First-principles data

According to PET-OMAD-S (machine-learned potential), CuAg2VS3Se (#8) (remark: without LO-TO splitting) has a maximum zone-center phonon frequency (no LO-TO splitting) of 407 cm^-1. According to SevenNet-l3i5 (machine-learned potential), Fe4Co6Pd5Pt (#2) (remark: without LO-TO splitting) has a maximum zone-center phonon frequency (no LO-TO splitting) of 278 cm^-1. At the SevenNet-0 (machine-learned potential) level, Ti5Fe4Au (#123) (remark: without LO-TO splitting) shows a maximum zone-center phonon frequency (no LO-TO splitting) of 281 cm^-1. At the GGA-PBEsol level, Zr6AgSn (#200) (remark: without LO-TO splitting) shows a maximum zone-center phonon frequency (no LO-TO splitting) of 250 cm^-1. According to PET-MAD-S 1.6 (machine-learned potential), Pd4Zn3Ag2 (#71) (remark: without LO-TO splitting) has a maximum zone-center phonon frequency (no LO-TO splitting) of 207 cm^-1. According to PET-OMat-S (machine-learned potential), Pb3Zn4S3Te4 (#160) (remark: without LO-TO splitting) has a maximum zone-center phonon frequency (no LO-TO splitting) of 279 cm^-1. According to MACE-MPA-0 (machine-learned potential), Mg2Y2MnS6 (#12) (remark: without LO-TO splitting) has a maximum zone-center phonon frequency (no LO-TO splitting) of 300 cm^-1. According to PET-OMat-S (machine-learned potential), Ag4TiTe4 (I-42m) (remark: without LO-TO splitting) has a maximum zone-center phonon frequency (no LO-TO splitting) of 234 cm^-1. At the GGA-PBEsol level, Li2MgGeTe4 (#82) (remark: without LO-TO splitting) shows a maximum zone-center phonon frequency (no LO-TO splitting) of 342 cm^-1. At the MACE-MPA-0 (machine-learned potential) level, Ti2Cu3 (#63) (remark: without LO-TO splitting) shows a maximum zone-center phonon frequency (no LO-TO splitting) of 235 cm^-1. According to PET-MAD-S 1.6 (machine-learned potential), AuCuIn2Bi4 (#156) (remark: without LO-TO splitting) has a maximum zone-center phonon frequency (no LO-TO splitting) of 139 cm^-1. At the MACE-MPA-0 (machine-learned potential) level, GeMn2F6 (#162) (remark: without LO-TO splitting) shows a maximum zone-center phonon frequency (no LO-TO splitting) of 356 cm^-1. At the r²SCAN level, UNi4Al (#216) (+2% (001) biaxial strain) (remark: without LO-TO splitting) shows a maximum zone-center phonon frequency (no LO-TO splitting) of 366 cm^-1. According to EAM (force field), Ti2MoPd (#123) (remark: without LO-TO splitting) has a maximum zone-center phonon frequency (no LO-TO splitting) of 243 cm^-1. According to GGA-PBEsol, YInPt2O7 (#74) (remark: without LO-TO splitting) has a maximum zone-center phonon frequency (no LO-TO splitting) of 707 cm^-1. At the EAM (force field) level, Co5Ni3 (I-4m2) (remark: without LO-TO splitting) shows a maximum zone-center phonon frequency (no LO-TO splitting) of 318 cm^-1. At the MACE-MPA-0 (machine-learned potential) level, TiCo2Sn (#123) (remark: without LO-TO splitting) shows a maximum zone-center phonon frequency (no LO-TO splitting) of 254 cm^-1. At the rVV10 level, C17H13F3O5S (P-1) (at 2 GPa) (remark: without LO-TO splitting) shows a maximum zone-center phonon frequency (no LO-TO splitting) of 3187 cm^-1. At the GGA-PBEsol level, Au2CdSiTe4 (I-42m) (remark: without LO-TO splitting) shows a maximum zone-center phonon frequency (no LO-TO splitting) of 328 cm^-1. According to GGA-PBEsol, LuCo2As2 (#139) (remark: without LO-TO splitting) has a maximum zone-center phonon frequency (no LO-TO splitting) of 309 cm^-1. According to PET-OMat-S (machine-learned potential), K2MnGeF6 (#148) (remark: without LO-TO splitting) has a maximum zone-center phonon frequency (no LO-TO splitting) of 439 cm^-1. At the optB88-vdW level, GaBP2 (P-4m2) (remark: without LO-TO splitting) shows a maximum zone-center phonon frequency (no LO-TO splitting) of 661 cm^-1. According to MACE-MPA-0 (machine-learned potential), MgHfPb2O6 (#216) (remark: without LO-TO splitting) has a maximum zone-center phonon frequency (no LO-TO splitting) of 803 cm^-1. At the PET-OMAD-S (machine-learned potential) level, Cd3Sn2S3Te2 (#160) (remark: without LO-TO splitting) shows a maximum zone-center phonon frequency (no LO-TO splitting) of 226 cm^-1. According to GGA-PBEsol, Mg4SeSTe2 (#39) (remark: without LO-TO splitting) has a maximum zone-center phonon frequency (no LO-TO splitting) of 324 cm^-1. At the PET-OMat-S (machine-learned potential) level, CsSrH3 (#221) (uniaxial strain ε = +2% along [001]) (remark: without LO-TO splitting) shows a maximum zone-center phonon frequency (no LO-TO splitting) of 997 cm^-1. According to rev-vdW-DF2, HfSnSe4 (#164) ((0001) biaxial strain, ε∥ = +2%, ε⊥ = 0) (remark: without LO-TO splitting) has a maximum zone-center phonon frequency (no LO-TO splitting) of 243 cm^-1. According to SevenNet-l3i5 (machine-learned potential), PtSn3S6Se2 (C2) (remark: without LO-TO splitting) has a maximum zone-center phonon frequency (no LO-TO splitting) of 304 cm^-1. At the PET-OMat-S (machine-learned potential) level, Nb3WC2N2 (#156) (remark: without LO-TO splitting) shows a maximum zone-center phonon frequency (no LO-TO splitting) of 714 cm^-1. At the MACE-MPA-0 (machine-learned potential) level, CrCo3 (#59) (remark: without LO-TO splitting) shows a maximum zone-center phonon frequency (no LO-TO splitting) of 237 cm^-1. At the PET-OMat-S (machine-learned potential) level, a sheet of chromium ditelluride (remark: without LO-TO splitting) shows a maximum zone-center phonon frequency (no LO-TO splitting) of 228 cm^-1. At the PET-OMAD-S (machine-learned potential) level, Ti5Mo4Al (#123) (remark: without LO-TO splitting) shows a maximum zone-center phonon frequency (no LO-TO splitting) of 306 cm^-1.